Simulation summary

HfTi3C2N2 (P4mm) | DFT-PBEsol (remark: without LO-TO splitting) | top zone-centre optical mode: 674 1/cm
rhombohedral ordered CdS0.5Se0.5 (R3m, rhombohedral), neutral Se_S center (site 4 of 4), 48-atom supercell, elemental reference states | DFT-PBEsol | defect formation energy: 0.13 eV
hexagonal La3Pt2NiIn3 (P-62m, hexagonal), (10-10) face, 6.6 Å thick film | DFT-r2SCAN | calculated bandgap: 0.00 eV
cubic IrRh3 (Pm-3m, cubic), (111) face, 10.9 Å thick film | DFT-HSE06 (remark: doubtful: it includes the strain energy of another functional's geometry) | specific surface energy: 2.39 J/m2
monoclinic Sc2CrF8 (C2/m, monoclinic), (110) face, 5.1 Å thick film | r2SCAN+SOC | IP: 5.97 eV
monoclinic In2Ga2ZnCuO8 (Pm, monoclinic) | HSE12 | net spin moment: 0.07 μB/atom
monoclinic Mn2Pd3Ag4Au2 (C2/m, monoclinic) | DFT-HSE06 | electronic density of states near the Fermi level (within about 0.4 eV): 0.266 states/eV per atom | spin polarization near EF: -14.02 % | largest on-site spin moment: 4.510 Bohr magnetons
Sc2AsPO6 (R3m) | SevenNet-0 (machine-learned potential) | Debye temperature from elastic wave velocities: 368.8 K
MoSi2-type Ti2Pd, Re_Ti center, 1 out of 18 | PET-MAD-S 1.6 (machine-learned potential) | substitution energy E_sub: 0.78 eV
tetragonal Ta3Nb2Au (P4/mmm, tetragonal), neutral He_i center, 24-atom supercell, elemental reference states | SevenNet-0 (machine-learned potential) (remark: doubtful) | defect formation energy: -0.14 eV
rhombohedral Mn2Fe4Co (R3m, rhombohedral) | DFT-r2SCAN | a: 2.636 Å | lattice parameter c: 44.12 Å | calculated density: 7.359 g cm⁻³ | mean nearest-neighbour distance: 2.557 Å | separation of the closest pair of atoms: 2.466 Å
CaTiF6, (001)-cut slab, t ≈ 8 Å, outermost F atoms replaced with Br | rev-vdW-DF2 | IP: 7.58 eV
orthorhombic Ba2TiSnO6 (Pmm2, orthorhombic), H_O center (site 2 of 5), 16.7% H doping | PBEsol+SOC | calculated largest gap near EF: 1.355 eV | calculated HOMO-LUMO energy gap ΔEHL: 0.000 eV
Gd2S3-type Sc2O3 (Pnma) | DSH | calculated bandgap: 4.98 eV [experiment: Sc2O3 (Ia-3): band gap = 6.0 eV (approximate)]
triclinic MgAu8Al2 (P-1, triclinic), neutral V_Au center (13-fold site), supercell of 33 atoms | BEEF-vdW | electronic density of states near the Fermi level (within about 0.4 eV): 0.263 states/eV per atom
rhombohedral Ce3Rh2 (R-3, rhombohedral) | DFT (LDA) (remark: doubtful: it includes the strain energy of another functional's geometry) | ΔHf: -0.43 eV per atom
Mg2Ir5ZnB2 (P4/mbm), Pt substituting for Ir (14-fold site), 1 in 20 | DFT-HSE06 (remark: doubtful: it includes the strain energy of another functional's geometry) | substitution energy E_sub: -0.51 eV
cubic Be4CoAl (F-43m, cubic), Pd_Co center, 1 out of 8 | r2SCAN+rVV10 | substitution energy E_sub: -0.17 eV
YBr3, neutral V_Y center in a sheet, 32-atom cell, Br-rich growth conditions | DFT-r2SCAN | defect formation energy: 2.12 eV
W2RuNi (P4/mmm) | DFT-r2SCAN | electronic density of states near the Fermi level (within about 0.4 eV): 0.557 states/eV per atom
rock-salt SnSe (Fm-3m, cubic), Mo_Sn center, 1 out of 16 | DFT (LDA) (remark: doubtful: the moment doesn't fit the electron count, so bands are partly filled on this k-mesh) | total spin magnetic moment of the cell: 2.453 Bohr magnetons | largest on-site spin moment: 1.789 Bohr magnetons
monoclinic LiRuBi2O6 (P21/c, monoclinic), neutral V_Li center, supercell of 40 atoms | vdW-DF2 (remark: not the ground state; doubtful: the moment doesn't fit the electron count, so bands are partly filled on this k-mesh) | total spin magnetic moment of the cell: 10.4 Bohr magnetons | largest on-site spin moment: 1.579 Bohr magnetons
Cu2ZnSnSeTe3 (Cm), (010) surface, 8.5 Å film | GAM | IP: 4.53 eV
monoclinic Fe7Co2PtNi4 (P2/m, monoclinic), Pd_Co center, 1 out of 4 | DFT-r2SCAN | substitution energy E_sub: 0.02 eV